Simulation summary

[transition-state theory on r²SCAN+rVV10] otherwise clean Si(001)-2×1 with its in-plane lattice constant strained by −3.0%, reaction PH2* → PH* + H* (decomposition of an adsorbed fragment; the group's H moves to a surface Si atom that is two bonds from its site, and its P atom bonds to a surface Si atom that is two bonds from its site) at the two atoms of one dimer (Si-PH2 and Si-H), in-plane supercell area 2.22 nm² (remark: this method missed its lab check on barriers; a bare dimer is flat rather than buckled in some state): log10 of the rate constant of crossing the barrier in s⁻¹ (400 °C) = 6.8, log10 of the rate constant of crossing the barrier in s⁻¹ (600 °C) = 8.2, log10 of the rate constant of crossing the barrier in s⁻¹ (800 °C) = 9.0, log10 of the rate constant of crossing the barrier in s⁻¹ (1000 °C) = 9.6
[transition-state theory on HSE06-D3(BJ)//r²SCAN+rVV10 with a ωB97M-V cluster correction] amorphous SiO2 with 4.1 OH per nm², reaction O-H* + SiH3(NiPr2) → O-SiH2(NiPr2)* + H2 (first ligand exchange), 1.45 nm² cell (remark: r2SCAN+rVV10 missed its lab check on barriers; one patch of a glass that a learned potential made): log10 of the rate constant of crossing the barrier in s⁻¹ (from the adsorbed state, 100 °C) = -6.7, log10 of the rate constant of crossing the barrier in s⁻¹ (from the adsorbed state, 200 °C) = -2.6, log10 of the rate constant of crossing the barrier in s⁻¹ (from the adsorbed state, 300 °C) = 0.2, log10 of the rate constant of crossing the barrier in s⁻¹ (from the adsorbed state, 400 °C) = 2.1
[transition-state theory on rev-vdW-DF2//r²SCAN+rVV10] H-terminated Si(001)-(2×1), reaction Si3H8(g) + H* → Si2H5* + SiH4(g) (exchange with a surface group; the molecule's Si atom gives one of its own H atoms to the leaving group, and takes the surface's) at a surface Ge atom next to Ge, in-plane supercell area 2.36 nm² (remark: not checked against measurements): log10 of the rate constant of crossing the barrier in s⁻¹ (from the adsorbed state, 800 °C) = 4.9, log10 of the rate constant of crossing the barrier in s⁻¹ (from the adsorbed state, 1000 °C) = 6.1
[transition-state theory on r²SCAN+rVV10] β-Si3N4(0001) bearing 6.0 NH2 groups and 6.0 NH groups per nm², reaction N-H* + SiI4 → N-SiI3* + HI (first ligand exchange), in-plane supercell area 1.50 nm² (remark: this method missed its lab check on barriers; a lower path may exist): log10 of the rate constant of crossing the barrier in s⁻¹ (from the adsorbed state, 300 °C) = 2.6, log10 of the rate constant of crossing the barrier in s⁻¹ (from the adsorbed state, 400 °C) = 3.9
[transition-state theory on r²SCAN+rVV10] GaN(10-10) with NH2 on every surface Ga and H on every surface N, one per atom, reaction N-H* + MoO2Cl2 → N-MoO2Cl* + HCl (first ligand exchange), in-plane supercell area 0.99 nm² (remark: this method missed its lab check on barriers; a higher saddle may lie on the way; the products lie above the transition state): log10 of the rate constant of crossing the barrier in s⁻¹ (from the adsorbed state, 100 °C) = 4.3, log10 of the rate constant of crossing the barrier in s⁻¹ (from the adsorbed state, 200 °C) = 5.9, log10 of the rate constant of crossing the barrier in s⁻¹ (from the adsorbed state, 300 °C) = 7.0, log10 of the rate constant of crossing the barrier in s⁻¹ (from the adsorbed state, 400 °C) = 7.8
[transition-state theory on RPBE//r²SCAN+rVV10] Nb(110) with 4.9 Cl/nm² on the terrace, etch step *NbCl3 + *Cl → NbCl4(g) (the Nb is an adatom, and takes Cl from the terrace), 1.23 nm² slab cell (remark: not checked against measurements; the products lie above the transition state): log10 of the rate constant of crossing the barrier in s⁻¹ (25 °C) = -0.1, log10 of the rate constant of crossing the barrier in s⁻¹ (250 °C) = 5.6, log10 of the rate constant of crossing the barrier in s⁻¹ (600 °C) = 8.6
[transition-state theory on HSE06-D3(BJ)//r²SCAN+rVV10] 4H-SiC(11-20) that is otherwise covered with H, reaction C3H8(g) → CH(CH3)2* + H* (dissociative adsorption; CH(CH3)2 goes to the Si atom and H to the C atom) at two bonded surface atoms (bare Si and bare C), in-plane supercell area 1.07 nm² (remark: r2SCAN+rVV10 missed its lab check on barriers; a lower path may exist): log10 of the rate constant of crossing the barrier in s⁻¹ (from the adsorbed state, 1100 °C) = 8.7, log10 of the rate constant of crossing the barrier in s⁻¹ (from the adsorbed state, 1350 °C) = 9.4, log10 of the rate constant of crossing the barrier in s⁻¹ (from the adsorbed state, 1600 °C) = 9.9
[transition-state theory on r²SCAN+rVV10] Mo(110) with 8.0 F/nm² on the terrace, etch step *MoOF3 + *F → MoOF4(g) (the Mo is an adatom, and takes F from the terrace), 1.12 nm² slab cell (remark: not checked against measurements; a higher saddle may lie on the way; the products lie above the transition state; the reference surface isn't in its lowest form): log10 of the rate constant of crossing the barrier in s⁻¹ (25 °C) = -1.1, log10 of the rate constant of crossing the barrier in s⁻¹ (250 °C) = 4.7, log10 of the rate constant of crossing the barrier in s⁻¹ (600 °C) = 7.7
[transition-state theory on rev-vdW-DF2//r²SCAN+rVV10] amorphous InGaZnO4 with 6.9 OH/nm², reaction O-H* + O-AlMeCl* → (O)2AlCl* + CH4 (later ligand exchange; following O-H* + AlMe2Cl → O-AlMeCl* + CH4; the grafted Al is bonded to one O and one OH of the surface), in-plane supercell area 1.16 nm² (remark: r2SCAN+rVV10 missed its lab check on barriers; one patch of a glass that a learned potential made): log10 of the rate constant of crossing the barrier in s⁻¹ (100 °C) = -2.1, log10 of the rate constant of crossing the barrier in s⁻¹ (200 °C) = 1.2, log10 of the rate constant of crossing the barrier in s⁻¹ (300 °C) = 3.4, log10 of the rate constant of crossing the barrier in s⁻¹ (400 °C) = 4.9
[transition-state theory on r²SCAN+rVV10] Ru(0001) with 1.0 F per nm² on its terrace, etch step *RuOF + *F → RuOF2(g) (the Ru is an adatom, and takes F from the terrace), 1.01 nm² cell (remark: not checked against measurements; the products lie above the transition state): log10 of the rate constant of crossing the barrier in s⁻¹ (25 °C) = 5.2, log10 of the rate constant of crossing the barrier in s⁻¹ (250 °C) = 8.3, log10 of the rate constant of crossing the barrier in s⁻¹ (600 °C) = 10.0
[transition-state theory on HSE06-D3(BJ)//r²SCAN+rVV10] α-AlF3(01-12) carrying one AlF3 adspecies, ligand transfer F* + GaCl3 → Cl* + GaFCl2, which hands Cl to the added Al atom (originally bonded to 5 F), 1.92 nm² slab cell (remark: r2SCAN+rVV10 missed its lab check on barriers; a higher saddle may lie on the way; a lower path may exist; the barrier may be largely the molecule's release from another site; the products lie above the transition state): log10 of the rate constant of crossing the barrier in s⁻¹ (from the adsorbed state, 150 °C) = -10.0, log10 of the rate constant of crossing the barrier in s⁻¹ (from the adsorbed state, 250 °C) = -5.5, log10 of the rate constant of crossing the barrier in s⁻¹ (from the adsorbed state, 350 °C) = -2.4
[transition-state theory on rev-vdW-DF2//r²SCAN+rVV10] F-terminated α-Al2O3(0001) (15.3 F/nm²), ligand transfer F* + BCl3 → Cl* + BFCl2, which hands Cl to a top Al atom (originally bonded to 3 O and 3 F; already with 1 Cl in place of as many F), 1.37 nm² slab cell (remark: r2SCAN+rVV10 missed its lab check on barriers; a surface atom is also pulled from its site; the products lie above the transition state): log10 of the rate constant of crossing the barrier in s⁻¹ (from the adsorbed state, 150 °C) = -11.4, log10 of the rate constant of crossing the barrier in s⁻¹ (from the adsorbed state, 250 °C) = -6.7, log10 of the rate constant of crossing the barrier in s⁻¹ (from the adsorbed state, 350 °C) = -3.6
[transition-state theory on r²SCAN+rVV10] clean Si(001)-2×1, strained by +3.0% in its plane, reaction Ga (second layer) + Si (top layer) → Ga (top layer) + Si (second layer) (direct exchange between the top two layers; the two bonded atoms swap places directly, with no adatom or vacancy to help), 2.51 nm² cell (remark: not checked against measurements; a bare dimer is flat rather than buckled in some state; a structure isn't fully relaxed; its electronic state is in doubt; on this stretched face a flat dimer may be lower; other bonds change too): log10 of the rate constant of crossing the barrier in s⁻¹ (400 °C) = 0.8, log10 of the rate constant of crossing the barrier in s⁻¹ (600 °C) = 3.7, log10 of the rate constant of crossing the barrier in s⁻¹ (800 °C) = 5.6, log10 of the rate constant of crossing the barrier in s⁻¹ (1000 °C) = 6.8
[transition-state theory on RPBE//r²SCAN+rVV10] H-passivated Ge(110), reaction H* + H* → H2(g) (recombinative desorption) at two bonded surface atoms (Ge-H and Ge-H), in-plane supercell area 1.36 nm² (remark: r2SCAN+rVV10 missed its lab check on barriers): log10 of the rate constant of crossing the barrier in s⁻¹ (300 °C) = -4.7, log10 of the rate constant of crossing the barrier in s⁻¹ (400 °C) = -1.9, log10 of the rate constant of crossing the barrier in s⁻¹ (500 °C) = 0.1
[transition-state theory on HSE06-D3(BJ)//r²SCAN+rVV10] otherwise H-covered Si(001)-2×1, with one P atom just under the site, reaction Ge2H6(g) → GeH3* + GeH3* (dissociative adsorption) at the two atoms of one dimer (bare Si and bare Si), 2.36 nm² cell (remark: r2SCAN+rVV10 missed its lab check on barriers; a lower path may exist): log10 of the rate constant of crossing the barrier in s⁻¹ (from the adsorbed state, 800 °C) = 9.6, log10 of the rate constant of crossing the barrier in s⁻¹ (from the adsorbed state, 1000 °C) = 10.1
[transition-state theory on rev-vdW-DF2//r²SCAN+rVV10] clean In0.25Ga0.75N(10-10), reaction NH3(g) → NH2* + H* (dissociative adsorption; NH2 goes to the Ga atom and H to the N atom) at two bonded surface atoms (bare Ga and bare N), 1.39 nm² cell (remark: r2SCAN+rVV10 missed its lab check on barriers; one random arrangement of the alloy): log10 of the rate constant of crossing the barrier in s⁻¹ (from the adsorbed state, 700 °C) = 9.4, log10 of the rate constant of crossing the barrier in s⁻¹ (from the adsorbed state, 900 °C) = 10.1, log10 of the rate constant of crossing the barrier in s⁻¹ (from the adsorbed state, 1100 °C) = 10.6